Simulation summary

- ThNI, sheet: PBEsol+SOC EA 3.3 eV
- CeNI, sheet: DFT (r2SCAN) EA 4.9 eV